Relaxed structures from a DFT study of these cases:
- a regular As-As bond with added 2 H near the interface of Al2O3 on As-terminated In0.5Ga0.5As(001)
- a regular As-As bond near the interface of Al2O3 on As-terminated In0.5Ga0.5As(001)

They can include metastable forms and reference structures, such as a clean host or a free molecule. Learned potentials proposed many of the starting structures, and made any amorphous part.

A periodic cell (Al58As56Ga24H6In24O81, charge +2), relaxed in r2SCAN:
249
Lattice="11.849 0 0 0 11.7451 0 -0.5169 -0.4714 31.2563" pbc="T T T"
H 6.666 0.631 0.106
As 7.523 1.881 0.155
As 4.073 4.694 0.203
As 7.848 7.213 0.237
As 10.421 10.447 0.269
H 0 11.662 0.303
As 1.291 1.01 0.389
As 10.671 4.82 0.441
H 5.143 5.76 0.355
As 0.651 6.515 0.502
As 3.554 9.342 0.629
In 5.877 8.602 1.534
In 11.788 2.86 1.766
In 5.684 3.088 1.794
In 11.642 8.706 1.797
Ga 2.809 11.368 1.772
Ga 2.625 5.749 1.9
Ga 9.009 5.837 1.945
Ga 9.194 11.347 2.105
As 4.189 1.315 3.089
As 4.227 7.186 3.209
As 7.394 10.072 3.184
As 10.182 1.44 3.32
As 7.441 4.384 3.254
As 1.512 4.164 3.389
As 1.429 10.077 3.361
As 10.165 7.321 3.468
In 5.816 11.635 4.622
Ga 2.888 8.637 4.726
Ga 2.91 2.709 4.756
Ga 8.709 2.839 4.751
In 5.759 5.749 4.765
In 11.758 5.72 4.79
Ga 8.712 8.71 4.83
In 11.725 11.607 4.8
As 4.23 10.17 6.143
As 1.506 1.316 6.228
As 7.371 1.329 6.168
As 4.223 4.21 6.219
As 10.094 4.287 6.211
As 1.514 7.201 6.211
As 7.342 7.227 6.238
As 10.098 10.164 6.249
Ga 2.833 5.706 7.65
Ga 8.738 -0.116 7.671
In -0.128 2.807 7.658
In 5.811 2.766 7.71
Ga 8.73 5.761 7.677
In -0.125 8.658 7.677
In 5.768 8.719 7.699
Ga 2.862 11.58 7.67
As 10.109 1.341 9.102
As 1.459 4.282 9.119
As 7.377 4.295 9.138
As 4.178 7.182 9.098
As 10.095 7.213 9.138
As 1.48 10.133 9.127
As 7.383 10.182 9.143
As 4.199 1.3 9.155
In -0.138 -0.132 10.574
Ga 2.822 2.805 10.567
Ga 8.763 2.818 10.558
In 5.74 5.74 10.613
In 11.663 5.708 10.599
Ga 2.814 8.62 10.577
Ga 8.736 8.707 10.606
In 5.806 -0.133 10.666
As 1.423 1.39 12.014
As 1.408 7.179 12.034
As 7.342 7.228 12.036
As 4.219 10.043 12.024
As 7.409 1.417 12.054
As 4.161 4.241 12.077
As 10.108 4.207 12.077
As 10.118 10.176 12.063
Ga 2.823 -0.158 13.316
Ga 8.684 5.71 13.429
Ga 8.799 -0.011 13.507
Ga 2.704 5.665 13.498
In -0.16 8.661 13.534
In -0.141 2.783 13.627
In 5.825 2.849 13.584
In 5.786 8.632 13.636
As 4.162 1.25 14.792
As 1.46 10.259 14.832
As 4.03 7.102 14.946
As 9.996 7.145 14.882
As 7.446 10.279 14.902
As 1.409 4.254 15.148
As 7.341 4.425 15.073
As 10.149 1.344 15.166
Ga 2.871 8.849 16.276
Ga 8.805 8.784 16.328
In 5.641 -0.2 16.376
Ga 2.788 2.519 16.4
Ga 8.714 2.937 16.483
In 11.545 5.784 16.496
In -0.083 -0.236 16.634
In 5.532 5.71 16.6
As 0.782 7.969 17.504
As 6.599 7.972 17.498
H 8.428 0.328 17.736
As 2.143 0.58 17.779
As 7.324 1.367 17.759
As 4.558 3.495 17.761
As 10.667 9.458 17.941
As 4.68 9.599 17.854
As 9.974 4.509 18.221
H 1.119 7.693 18.955
Al 2.983 3.961 19.422
O 9.583 -0.267 19.719
O 1.378 4.665 19.72
Al -0.188 3.736 19.837
O 6.847 5.897 19.803
O -0.025 1.948 19.938
Al 8.604 5.712 19.941
Al 6.893 7.849 19.898
Al 1.555 1.053 20.073
Al 7.442 1.749 20.188
O 6.91 9.62 20.173
O 4.494 0.366 20.289
O 8.745 7.483 20.384
Al 10.381 1.029 20.473
O 9.121 2.322 20.493
O 3.791 5.172 20.539
Al 8.303 10.668 20.508
O 2.715 2.509 20.648
Al 5.598 10.83 20.602
Al 4.479 1.979 20.734
O 6.076 2.809 20.684
O 7.101 0.171 20.938
Al 5.446 5.752 20.858
Al 2.093 5.853 21.011
O 5.425 7.519 21.068
O 1.122 -0.12 21.273
O 2.595 7.531 21.382
O 11.12 3.865 21.557
O 8.721 4.955 21.564
O 0.346 6.4 21.567
Al 9.815 8.243 21.644
O -0.343 8.9 21.833
O 9.09 9.862 21.871
Al 9.315 3.32 21.979
Al 4.106 8.327 21.979
O 4.697 10.044 21.988
O 10.476 0.708 22.252
Al 6.158 3.335 22.439
O 6.222 5.136 22.387
Al 1.043 7.855 22.372
Al 0.617 10.406 22.358
O 4.391 2.665 22.478
O 1.949 4.769 22.466
O 7.77 2.544 22.608
Al 0.151 4.996 22.594
Al 2.674 3.197 22.68
Al 7.914 5.895 22.881
O 9.25 7.165 22.978
O 1.891 9.397 23.025
Al 9.707 10.83 23.212
Al 11.385 1.824 23.298
O 1.206 2.416 23.264
Al 4.755 10.984 23.549
O 10.074 2.977 23.633
O 5.859 0.754 23.719
O 4.063 7.727 23.685
O 11.384 10.724 23.823
O 8.443 0.006 24.002
Al 7.453 1.467 23.974
O 3.498 0.521 24.084
O 1.201 7.28 24.07
O 7.054 7.015 24.24
O 6.099 3.168 24.294
O 8.309 4.848 24.335
O 11.404 5.168 24.282
O 6.091 10.012 24.348
Al 4.599 1.956 24.38
Al 2.545 8.557 24.537
O 9.02 9.423 24.521
O 3.175 3.306 24.572
Al 8.772 7.701 24.622
Al 9.934 4.268 24.85
Al 5.345 7.186 24.752
O 3.715 9.973 24.826
Al 7.675 10.43 24.947
O -0.069 1.409 24.989
Al 6.654 4.687 25.038
Al 1.486 2.411 25.158
O 5.063 5.483 25.222
Al 0.791 6.049 25.299
Al -0.163 -0.276 25.39
Al 2.975 -0.288 25.636
O 7.877 1.667 25.771
Al 3.565 4.618 25.757
O 2.456 5.914 25.922
O 9.51 6.981 25.989
Al 5.267 9.847 25.959
O 1.31 10.772 25.993
O 2.408 1.319 26.238
O 4.896 1.997 26.212
O 0.94 3.718 26.19
O 5.262 8.09 26.281
O 2.185 8.447 26.301
O 9.842 3.447 26.41
O 10.303 0.038 26.485
Al 9.501 1.659 26.568
O 7.063 10.205 26.584
Al 6.522 2.386 26.66
O 6.804 4.143 26.69
O 4.372 11.129 26.839
O 0.276 6.687 26.891
Al 10.582 7.529 27.233
O 11.115 9.237 27.273
Al 1.099 9.541 27.339
O 3.45 3.862 27.411
Al 2.125 6.99 27.44
Al 3.465 2.052 27.459
Al 1.063 3.666 27.932
Al 5.181 7.627 28.01
Al 10.559 10.8 27.993
Al 9.658 3.726 28.236
O 3.802 6.544 28.237
O 9.317 1.956 28.346
O 6.833 2.083 28.342
Al 6.726 4.871 28.29
Al 7.627 10.024 28.262
O 6.579 6.605 28.363
O 8.347 8.501 28.521
O 0.371 11.123 28.479
O 1.782 2.128 28.577
Al 4.704 11.243 28.592
O 8.967 11.161 28.649
O 11.313 4.107 28.659
O 8.431 4.906 28.742
O 1.656 5.282 28.692
O 1.754 8.445 28.657
O 4.687 9.173 28.749
O 4.376 1.357 28.843
O 10.315 6.75 28.833
Al 3.572 4.902 28.93
O 6.49 11.23 28.952
Al 7.925 0.848 29.082
Al 8.418 6.853 29.093
O 5.36 4.146 29.153
O 2.936 11.038 29.161
Al 1.538 0.464 29.271
Al -0.104 5.726 29.335
Al 5.584 2.404 29.588
Al 3.053 9.273 29.56
H 6.464 5.582 31.044

A periodic cell (Al58As56Ga24H6In24O81, charge +2), relaxed in r2SCAN:
249
Lattice="11.849 0 0 0 11.7451 0 -0.5169 -0.4714 31.2563" pbc="T T T"
As 7.903 2.111 0.188
As 4.056 4.648 0.198
As 7.84 7.256 0.216
H 5.12 5.732 0.328
As 10.467 10.669 0.281
As 10.676 4.876 0.447
As 0.66 6.593 0.535
As 1.823 1.484 0.579
As 3.607 9.512 0.625
In 5.918 8.738 1.513
Ga 8.811 0.069 1.71
In 5.758 2.943 1.668
In 11.774 2.875 1.738
In 11.571 8.81 1.775
Ga 2.597 5.756 1.895
Ga 8.987 5.853 1.933
Ga 2.827 11.483 1.86
As 4.182 7.273 3.121
As 7.423 10.23 3.103
As 4.264 1.359 3.177
As 10.121 1.478 3.247
As 7.392 4.393 3.179
As 1.393 10.123 3.334
As 1.472 4.212 3.398
As 10.137 7.376 3.427
In 11.673 -0.066 4.725
Ga 2.906 2.777 4.745
Ga 8.733 2.916 4.692
In 5.761 5.817 4.679
Ga 2.872 8.7 4.701
Ga 8.703 8.813 4.748
In 5.857 11.655 4.662
In 11.738 5.797 4.774
As 4.22 10.208 6.138
As 1.479 1.36 6.18
As 7.407 1.402 6.154
As 4.217 4.306 6.179
As 10.083 4.354 6.192
As 1.504 7.27 6.195
As 7.332 7.303 6.163
As 10.085 10.23 6.213
Ga 2.839 -0.111 7.635
In 11.717 2.858 7.622
Ga 2.83 5.768 7.631
Ga 8.712 5.833 7.633
In 11.708 8.729 7.647
Ga 8.745 -0.054 7.656
In 5.818 2.836 7.659
In 5.765 8.751 7.674
As 4.19 1.368 9.106
As 10.114 1.396 9.091
As 1.45 4.335 9.09
As 7.37 4.359 9.11
As 4.173 7.231 9.089
As 10.082 7.274 9.106
As 1.467 10.188 9.11
As 7.381 10.228 9.114
Ga 2.821 2.858 10.541
Ga 8.755 2.869 10.533
In -0.141 -0.082 10.566
In 5.802 -0.075 10.62
In 5.735 5.782 10.602
In 11.654 5.761 10.564
Ga 2.802 8.666 10.556
Ga 8.735 8.759 10.586
As 1.426 1.439 12
As 7.403 1.462 12.03
As 1.394 7.224 12.014
As 7.344 7.273 12.021
As 4.212 10.099 11.99
As 4.157 4.283 12.067
As 10.105 4.258 12.053
As 10.118 10.218 12.054
Ga 2.824 -0.116 13.302
Ga 8.683 5.747 13.417
Ga 8.793 0.026 13.487
Ga 2.696 5.71 13.479
In -0.161 8.698 13.529
In -0.144 2.831 13.607
In 5.822 2.881 13.573
In 5.783 8.682 13.605
As 4.162 1.279 14.789
As 1.465 10.296 14.822
As 4.029 7.148 14.924
As 9.996 7.173 14.881
As 7.441 10.317 14.89
As 10.149 1.379 15.146
As 1.41 4.292 15.138
As 7.346 4.453 15.064
Ga 8.801 8.815 16.313
Ga 2.875 8.883 16.272
In 5.643 -0.172 16.377
Ga 2.792 2.556 16.392
Ga 8.72 2.96 16.476
In 11.544 5.807 16.5
In -0.079 -0.2 16.616
In 5.527 5.741 16.573
As 0.782 8.001 17.491
As 6.608 7.984 17.494
H 8.441 0.345 17.733
As 4.574 3.525 17.74
As 2.138 0.619 17.781
As 7.337 1.387 17.763
As 10.665 9.492 17.921
As 4.697 9.617 17.861
As 9.999 4.501 18.236
H 1.118 7.736 18.944
Al 3.002 3.928 19.423
O 9.587 -0.286 19.737
O 1.398 4.633 19.743
O 6.873 5.861 19.801
Al -0.18 3.725 19.87
Al 6.917 7.817 19.889
O -0.026 1.936 19.979
Al 8.627 5.678 19.96
Al 1.561 1.05 20.087
Al 7.451 1.727 20.196
O 6.924 9.588 20.183
O 4.49 0.337 20.314
O 8.765 7.452 20.387
Al 10.39 0.999 20.502
O 9.128 2.289 20.547
O 3.815 5.133 20.55
Al 8.309 10.64 20.519
Al 5.604 10.801 20.593
O 2.734 2.49 20.659
O 6.077 2.769 20.724
Al 4.48 1.941 20.783
O 7.104 0.146 20.938
Al 5.471 5.71 20.855
Al 2.122 5.815 21.019
O 5.451 7.482 21.049
O 1.12 -0.116 21.294
O 2.623 7.508 21.338
O 11.128 3.859 21.594
O 8.727 4.922 21.59
O 0.373 6.363 21.577
Al 9.819 8.214 21.651
O -0.33 8.881 21.788
Al 4.138 8.3 21.936
O 9.091 9.83 21.886
Al 9.331 3.296 22.026
O 4.716 10.015 21.991
O 10.495 0.638 22.283
Al 1.07 7.858 22.29
O 6.225 5.1 22.401
Al 0.616 10.387 22.357
O 4.385 2.628 22.519
Al 6.158 3.3 22.476
O 1.997 4.779 22.507
Al 0.188 4.97 22.638
O 7.782 2.532 22.666
Al 2.681 3.191 22.717
Al 7.916 5.846 22.908
O 9.239 7.14 22.991
O 1.938 9.395 22.964
Al 9.71 10.794 23.227
Al 11.423 1.771 23.297
O 1.193 2.46 23.262
O 4.103 7.682 23.642
Al 4.743 10.954 23.561
O 5.85 0.72 23.738
O 10.122 2.931 23.683
O 11.372 10.577 23.851
O 8.447 -0.023 24.024
Al 7.447 1.433 24.005
O 1.225 7.329 23.999
O 3.478 0.468 24.152
O 6.075 3.133 24.331
O 11.393 5.204 24.325
O 7.044 6.954 24.255
Al 4.585 1.902 24.424
O 8.308 4.803 24.375
O 6.085 9.978 24.355
Al 2.627 8.508 24.453
O 9.009 9.392 24.538
O 3.156 3.223 24.625
Al 8.75 7.67 24.632
Al 5.343 7.136 24.757
O 3.723 9.926 24.828
O 0.072 1.194 24.887
Al 9.949 4.232 24.892
Al 7.666 10.399 24.949
Al 6.633 4.646 25.079
Al 1.504 2.279 25.188
O 5.007 5.444 25.248
Al 0.683 6.264 25.263
Al -0.153 11.326 25.418
Al 2.962 11.346 25.719
O 7.855 1.627 25.797
Al 3.499 4.567 25.773
O 2.23 5.721 25.948
O 9.47 7.004 26.026
Al 5.279 9.79 25.97
O 1.266 10.548 26.111
O 2.433 8.21 26.216
O 2.387 1.181 26.331
O 4.875 1.927 26.252
O 0.83 3.463 26.255
O 5.302 8.034 26.29
O 10.387 0.102 26.545
O 9.809 3.426 26.458
Al 9.457 1.653 26.623
O 7.07 10.15 26.588
Al 6.495 2.321 26.705
O 6.77 4.088 26.732
O 0.203 7.175 26.738
O 4.381 11.035 26.88
Al 1.001 8.961 27.018
O 3.454 3.815 27.427
Al 10.302 7.727 27.38
O 11.094 9.381 27.45
Al 3.457 1.989 27.51
Al 2.17 6.79 27.486
Al 1.016 3.626 27.951
Al 5.141 7.563 28.012
Al 10.551 10.939 28.082
O 3.835 6.39 28.218
Al 7.656 9.928 28.243
Al 9.642 3.666 28.305
Al 6.723 4.839 28.32
O 8.546 8.395 28.329
O 6.79 1.921 28.358
O 9.28 1.91 28.386
O 6.577 6.588 28.393
O 1.855 2.177 28.635
O 1.518 5.345 28.582
O 1.732 8.321 28.564
Al 4.681 11.14 28.641
O 8.917 11.11 28.646
O 11.292 4.034 28.738
O 8.421 4.873 28.765
O 4.582 9.078 28.762
O 4.368 1.27 28.918
O 10.326 6.688 28.851
Al 3.681 4.764 28.971
O 6.463 11.038 29.022
O 0.004 -0.14 29.109
Al 8.426 6.776 29.126
O 2.837 11.006 29.14
Al 7.886 0.758 29.18
O 5.408 4.038 29.186
Al -0.153 5.664 29.429
Al 1.682 0.622 29.504
Al 2.924 9.238 29.496
Al 5.63 2.285 29.677
H -0.333 -0.3 30.031
H 8.936 9.273 30.881
H 6.419 5.648 31.037

A periodic cell (Al58As56Ga24H6In24O81, charge +3, net moment 1 μB), relaxed in r2SCAN:
249
Lattice="11.849 0 0 0 11.7451 0 -0.5169 -0.4714 31.2563" pbc="T T T"
As 8.055 2.265 0.116
As 7.646 6.986 0.071
As 4.218 4.74 0.19
As 1.036 0.84 0.348
H 5.381 5.729 0.256
As 0.933 6.742 0.538
As 10.874 5.127 0.588
As 3.562 9.384 0.644
As 10.965 11.028 0.566
In 5.97 8.731 1.448
In 5.838 3.022 1.621
Ga 8.805 0.342 1.652
In 0.002 2.891 1.726
Ga 2.823 11.429 1.763
Ga 2.825 5.833 1.925
Ga 8.879 6.015 1.921
In -0.013 8.834 1.873
As 7.524 10.312 2.936
As 4.219 1.403 2.982
As 7.464 4.404 3.195
As 4.365 7.308 3.188
As 10.184 1.58 3.265
As 1.558 4.274 3.301
As 10.174 7.475 3.36
As 1.533 10.199 3.442
In 5.868 -0.034 4.491
Ga 2.953 2.811 4.679
Ga 8.762 2.966 4.734
In -0.076 5.845 4.694
In 5.839 5.812 4.724
Ga 2.999 8.712 4.739
Ga 8.763 8.928 4.695
In 11.728 0 4.75
As 7.402 1.41 6.086
As 1.554 7.279 6.146
As 7.422 7.371 6.114
As 4.328 10.279 6.104
As 1.552 1.426 6.163
As 4.264 4.299 6.157
As 10.152 4.413 6.166
As 10.13 10.291 6.199
Ga 2.916 -0.061 7.612
Ga 8.759 0.001 7.627
In -0.078 2.917 7.611
In 5.849 2.853 7.646
Ga 2.872 5.788 7.601
Ga 8.777 5.901 7.609
In -0.08 8.756 7.608
In 5.847 8.799 7.645
As 10.157 1.44 9.048
As 4.233 7.268 9.034
As 4.249 1.395 9.111
As 1.511 4.37 9.089
As 7.427 4.393 9.058
As 10.148 7.318 9.089
As 1.529 10.224 9.06
As 7.439 10.266 9.102
In -0.1 -0.048 10.522
Ga 2.868 2.887 10.547
Ga 8.804 2.918 10.51
Ga 2.863 8.709 10.524
In 5.848 -0.051 10.62
In -0.149 5.801 10.565
In 5.782 5.814 10.562
Ga 8.787 8.798 10.577
As 1.465 1.455 11.976
As 7.462 1.49 12.005
As 4.211 4.324 12.048
As 10.154 4.289 12.04
As 1.47 7.256 11.991
As 7.395 7.293 11.986
As 4.272 10.114 11.979
As 10.18 10.249 12.03
Ga 2.871 -0.086 13.284
Ga 8.723 5.782 13.409
Ga 8.84 0.054 13.479
Ga 2.748 5.742 13.491
In -0.122 8.725 13.516
In -0.1 2.854 13.591
In 5.875 2.912 13.55
In 5.827 8.689 13.588
As 4.217 1.304 14.758
As 1.55 10.283 14.803
As 4.092 7.171 14.927
As 10.056 7.193 14.868
As 7.5 10.311 14.865
As 7.387 4.479 15.047
As 10.199 1.399 15.129
As 1.454 4.307 15.122
In 5.688 -0.167 16.331
Ga 8.852 8.829 16.314
Ga 2.931 8.89 16.295
Ga 2.846 2.576 16.369
Ga 8.758 2.987 16.461
In -0.257 5.825 16.491
In -0.037 -0.194 16.588
In 5.568 5.754 16.582
As 0.831 8.016 17.497
As 6.657 7.998 17.512
H 8.456 0.372 17.715
As 2.19 0.618 17.735
As 7.348 1.411 17.713
As 4.6 3.543 17.745
As 10.721 9.509 17.913
As 4.76 9.647 17.862
As 10.013 4.542 18.215
H 1.16 7.748 18.951
Al 3.006 3.923 19.418
O 1.399 4.631 19.719
O 9.568 11.431 19.733
Al -0.168 3.717 19.82
O 6.87 5.863 19.807
O -0.028 1.922 19.86
Al 6.893 7.801 19.921
Al 1.556 1.019 20.04
Al 8.633 5.698 19.95
Al 7.402 1.734 20.142
O 6.889 9.56 20.217
O 4.431 0.323 20.34
Al 10.357 1.045 20.369
O 9.082 2.312 20.447
O 8.735 7.46 20.45
Al 8.262 10.627 20.489
O 2.714 2.473 20.648
O 3.799 5.121 20.563
Al 5.545 10.771 20.56
O 6.048 2.77 20.711
Al 4.46 1.93 20.794
O 7.06 0.143 20.866
Al 5.459 5.692 20.852
Al 2.1 5.8 21.019
O 5.416 7.458 21.078
O 1.055 -0.156 21.225
O 2.577 7.485 21.38
O 11.152 3.763 21.564
O 8.766 4.904 21.557
O 0.336 6.332 21.562
Al 9.741 8.229 21.753
O 11.458 8.83 21.832
O 9.049 9.877 21.911
Al 9.312 3.252 21.973
Al 4.095 8.27 21.98
O 4.67 9.992 21.985
O 10.435 0.794 22.18
Al 0.59 10.34 22.298
O 6.245 5.085 22.379
Al 1.011 7.797 22.356
O 4.383 2.64 22.516
Al 6.161 3.285 22.481
O 1.947 4.728 22.487
O 7.772 2.476 22.619
Al 0.147 4.937 22.591
Al 2.677 3.167 22.718
Al 7.925 5.787 22.873
O 1.848 9.355 23.006
Al 9.724 11.062 23.005
O 9.13 7.134 23.065
Al 11.399 1.841 23.269
O 1.223 2.354 23.281
Al 4.732 10.963 23.532
O 10.074 2.942 23.634
O 5.844 0.741 23.707
O 4.02 7.675 23.689
O 11.313 10.726 23.715
O 8.435 -0.098 24.011
Al 7.451 1.394 23.981
O 3.492 0.496 24.108
O 1.167 7.247 24.064
O 6.1 3.181 24.336
O 8.338 4.769 24.314
O 11.403 5.119 24.28
Al 4.6 1.937 24.412
O 6.963 6.755 24.447
O 6.053 10.003 24.357
Al 2.496 8.527 24.526
O 3.148 3.243 24.604
Al 5.228 7.09 24.809
Al 8.692 7.493 24.795
O 8.908 9.181 24.82
O 3.661 9.942 24.816
Al 9.938 4.22 24.86
O -0.119 1.351 24.97
Al 7.664 10.312 24.972
Al 6.66 4.768 25.06
Al 1.467 2.337 25.175
Al -0.223 -0.349 25.312
O 4.977 5.403 25.309
Al 0.769 6.018 25.287
Al 2.916 -0.339 25.633
O 7.874 1.621 25.747
Al 3.504 4.533 25.806
O 2.411 5.849 25.934
Al 5.195 9.848 25.946
O 1.229 10.685 25.938
O 9.454 6.719 26.145
O 4.901 1.988 26.245
O 0.919 3.628 26.211
O 2.378 1.252 26.268
O 5.126 8.095 26.26
O 2.119 8.385 26.293
O 10.238 -0.103 26.408
O 9.878 3.344 26.39
Al 9.511 1.552 26.49
Al 6.547 2.416 26.635
O 6.95 10.184 26.618
O 6.902 4.166 26.703
O 0.259 6.588 26.906
O 4.292 11.105 26.866
Al 10.558 7.312 27.348
Al 1.003 9.458 27.322
Al 2.068 6.932 27.438
O 10.999 9.062 27.36
Al 3.471 1.966 27.486
O 3.372 3.774 27.46
Al 1.111 3.565 27.944
Al 10.47 10.693 27.923
Al 4.994 7.634 27.958
O 6.459 6.609 28.11
Al 9.753 3.539 28.187
O 3.725 6.483 28.235
O 9.398 1.794 28.28
O 6.877 2.029 28.307
Al 6.826 4.881 28.323
H 7.199 7.299 28.317
Al 7.428 10.101 28.292
O 0.292 11.023 28.394
O 1.752 2.015 28.612
O 8.893 11.048 28.642
Al 4.624 11.247 28.633
O 11.359 3.971 28.723
O 1.701 8.398 28.651
O 8.521 4.656 28.848
O 1.675 5.164 28.751
O 7.897 8.485 28.764
O 4.598 9.154 28.756
O 4.392 1.351 28.897
Al 3.603 4.834 28.955
O 10.444 6.578 29.016
Al 7.972 0.846 29.122
O 5.414 4.12 29.08
O 6.383 11.256 29.064
Al 1.412 0.37 29.239
O 2.854 11.025 29.175
Al 0.048 5.542 29.485
Al 5.666 2.383 29.582
Al 2.965 9.258 29.572
H 7.931 8.296 29.725
Al 9.118 5.878 30.074
H 10.297 10.08 30.395
